Q: What does DFT-HSE06 give for the Sr_Hf-Sr_Hf complex in hafnium dioxide [Pca2₁] (most stable geometry for each charge state) (remark: the supercell may bias an open shell's anisotropy; not checked against measurements)?
A: The change in defect formation energy at -1.5% volumetric strain under hydrostatic deformation, charge state 0 is 573 meV, the change in defect formation energy at +1.5% volumetric strain under hydrostatic deformation, charge state 0 is -564 meV, the formation enthalpy change of the defect in charge state 0 with -2% equibiaxial strain in the (001) plane is 870 meV, the formation enthalpy change of the defect in charge state 0 with +2% equibiaxial strain in the (001) plane is -891 meV, the change in defect formation energy at -1% strain under uniaxial stress along [100], charge state 0 is 93 meV and the change in defect formation energy at +1% strain under uniaxial stress along [100], charge state 0 is -99 meV.

Task: estimate the DFT-r2SCAN result for cubic BN (F-43m) with Ge on 3.12% of the N sites (2.7×10²¹ cm⁻³) (periodic array of neutral dopants, at the undoped r2SCAN lattice, site symmetry 3m, no spin-orbit coupling) (remark: not checked against measurements; another form is close in energy, and other methods may prefer it).
Answer: calculated mean energy of the lowest minority-spin Ge p level in the gap (above the valence band edge) 2.01 eV, calculated bottom of the lowest minority-spin Ge p level in the gap (above the valence band edge) 1.77 eV, calculated top of the lowest minority-spin Ge p level in the gap (above the valence band edge) 2.27 eV, filling of the lowest minority-spin Ge p level in the gap 100 % and share on Ge of the lowest minority-spin Ge p level in the gap 35 %

Task: estimate the HSE06 ΔSCF on r²SCAN+rVV10 geometries result for an N atom (bonded to H and 2 Si, and to Al of the surface; donating an H bond to N) of intact adsorbed SiMe3(NHSiMe3) on bare AlN(10-10) (coverage 0.59 per nm²) (remark: not checked against measurements; at best metastable, as a reacted form is lower).
Answer: ΔEB(N 1s) vs. gas-phase SiMe3(NHSiMe3) N bonded to H and 2 Si 0.89 eV

Task: estimate the ωB97X-D3(BJ) result for the reactant complex of the gas-phase ligand exchange MoOCl3 + Al(N(CH3)2)3 → MoO(N(CH3)2)Cl2 + Al(N(CH3)2)2Cl (doublet).
Answer: Mo-Cl bond length (bond that breaks during the reaction) 2.31 angstrom, Mayer bond order for the molybdenum–chlorine bond that undergoes cleavage in the reaction 1.10, Al-N bond length (bond that breaks during the reaction) 1.88 angstrom, Mayer bond order for the aluminum–nitrogen bond that undergoes cleavage in the reaction 0.71, molybdenum–nitrogen distance for the bond that the reaction forms 2.32 angstrom and Mayer bond order of the new Mo–N bond made by the reaction 0.49

Task: estimate the DFT-r2SCAN result for Si diffusion along the Σ11 (113)[1-10] symmetric tilt grain boundary in bcc Mo (remark: this method missed its lab check).
Answer: sum of migration energy along [11̄0] and any defect formation energy 1.90 eV, sum of migration energy along [332̄] and any defect formation energy 3.36 eV, activation energy in the easiest direction minus the bulk value -2.34 eV and difference between grain-boundary and bulk activation energies plus segregation energy (lowest-barrier direction) -3.73 eV

Q: What does harmonic transition-state theory on optB88-vdW//rev-vdW-DF2 give for the fragmentation of surface-bound CH₃N(CH₃)CH₂CHN(CH₃)CH₃ into CH₃N(CH₃)CH₂CH and N(CH₃)₂ adsorbates on NiSi(010) (Ni and Si in the terminating layer, unit cell edges b < a < c) (remark: the same calculation in rev-vdW-DF2 missed its lab check on barriers)?
A: The base-10 logarithm of the forward reaction rate constant in s⁻¹ at 200 °C is 7.1, the base-10 logarithm of the forward reaction rate constant in s⁻¹ at 300 °C is 8.2, the base-10 logarithm of the forward reaction rate constant in s⁻¹ at 400 °C is 9.1 and the log₁₀(k_−1/s⁻¹), reverse step, per site with θ = 1 for each reacting adsorbate, T = 300 °C is -0.2.

Q: What does DFT-r2SCAN give for the 102 O atoms in amorphous In-Ga-Zn oxide (In:Ga:Zn = 4:1:1) (defect-free, quenched sample 7) (remark: not checked against measurements; a learned potential made the glass)?
A: The σ of the initial-state O 1s CLS over atoms is 0.36 eV, the lowest initial-state O 1s core-level shift (CLS) with respect to the mean binding energy is -0.79 eV and the ΔBE_max(O 1s) (initial-state approximation, referenced to the site average) is 0.93 eV.

Q: What does PBEsol on HSE06 geometries give for the Cr_In defect in bixbyite indium sesquioxide [Ia3̄] (charge +2, spin 1/2, on the In site with 6 O at a mean 2.19 Å, about C2 symmetry, nucleus: In with 6 O at 2.09 to 2.37 Å, 3.86 Å from the atom with the most spin, mean of 2 alike) (remark: the isotropic part lacks core polarization)?
A: The A_iso(¹¹⁵In) is 29.7 MHz and the ¹¹⁵In dipolar hyperfine coupling T (A∥ = A_iso + 2T) is 0.83 MHz.

Q: What does rev-vdW-DF2 give for the band of the torsion of OH bonded to Si (one mode per cell) at the reacting site before the step O-H* + SiMe3(NC4H8) → O-SiMe2(NC4H8)* + CH4 on amorphous SiO2 with 4.1 OH per nm² (1.5 nm² cell) (remark: not checked against measurements; one small patch, and a learned potential made the glass; less sure, as it couples to atoms that were held)?
A: The IR intensity per cell with the field normal to the surface is 5.2 km/mol.

Q: What does LAK on r²SCAN geometries give for a Zn atom (bonded to 4 O at 1.93 to 2.15 Å) in a-GaZnO (Ga:Zn = 1:5) (melt-quench model no. 4, without defects) (remark: such values missed their lab check; a learned potential made the glass)?
A: The C_Q (e²qQ/h) of ⁶⁷Zn is -20.9 MHz.

Q: What does transition-state theory with Eckart tunneling on r²SCAN-D4//ωB97X-D3(BJ) give for the abstraction reaction Al(CH₃)₂Cl + CF₃ → Al(CH₂)(CH₃)Cl + CHF₃ in the gas phase?
A: The log10 k at 100 °C (high-pressure limit, k in cm³ molecule⁻¹ s⁻¹) is -16.9, the log10 k at 200 °C (high-pressure limit, k in cm³ molecule⁻¹ s⁻¹) is -16.5, the log10 k at 300 °C (high-pressure limit, k in cm³ molecule⁻¹ s⁻¹) is -16.1 and the log10 k at 400 °C (high-pressure limit, k in cm³ molecule⁻¹ s⁻¹) is -15.9.

Task: estimate the RPBE//rev-vdW-DF2 result for HCO on Ru(0001) with 1.9 chd nm⁻² preadsorbed (1.59 nm² cell, chd: 1,3-cyclohexadiene) (remark: the same calculation in rev-vdW-DF2 missed its lab check on clean surfaces; an adsorbed state may be short-lived; the clean surface's cell may differ in width).
Answer: adsorption energy penalty vs. the clean surface (positive = weaker binding) 0.02 eV

Task: estimate the DFT (LDA) result for perovskite SrZrO3 with 2 Y for Zr and 1 O vacancy in 8 formula units (lowest arrangement found, stress-free, space group Pm, pseudocubic axes a ≤ b ≤ c) (remark: the same calculation in PBEsol on the r2SCAN+rVV10 structure missed its lab check).
Answer: optical dielectric constant along the a axis 4.52, ε∞ along b 4.48 and electronic (ion-clamped) permittivity along c 4.47

Q: What does DFT-HSE06 give for the Cd_In-Cd_In complex in zincblende indium(III) phosphide [F4̄3m] (charge -1, spin 1/2, about C2v symmetry, nucleus: In with 4 P at 2.55 to 2.56 Å, 10.54 Å from the atom with the most spin, mean of 2 alike) (remark: probably depends on the cell's size)?
A: The integrated spin magnetization in the atom's Voronoi volume is 0.002 electrons, the spin-up minus spin-down s occupation in the atom's PAW sphere is -0.001 electrons, the p-orbital spin population in the atom's PAW sphere is 0.003 electrons and the atomic d spin population ρd (PAW sphere) is 0.002 electrons.

Task: estimate the LC-ωPBE-D3(BJ)/SMD//B3LYP-D4 result for H₃O⁺-mediated Ti–O bond hydrolysis in Ti(OH)₃–OTi(OH)₃ (TiO₂ cluster model) in aqueous solution (microsolvated with 1 extra H2O, 1 mol·L⁻¹ etchant, hydrolysis mechanism) (remark: this method missed its lab check; the change with temperature is unreliable; the metal has fewer neighbors than in many solids, so may react far more easily than its film; the metal may hold too few waters; with so few waters the barrier may be far off; ωB97M-V's barriers on metals are below measured ones; forms with a further bridge, which can be much lower, were left out).
Answer: log10 of the per-bond transition state theory rate in s⁻¹ at 80 °C in 1 M etchant 6.0 and log10 of the per-bond transition state theory rate in s⁻¹ at 160 °C in 1 M etchant 7.1

Task: estimate the PW6B95-D3(BJ)//ωB97X-D3(BJ) result for the protonolysis reaction Hf(CH₃O)₄(g) + N₂H₄(g) → Hf(NH₂NH)(CH₃O)₃(g) + CH₃OH(g) (remark: the same calculation in ωB97M-V missed its lab check on activation energies; the saddle lies below the separated products).
Answer: activation enthalpy at 298 K relative to the separated reactants on the singlet surface 9.6 kJ mol⁻¹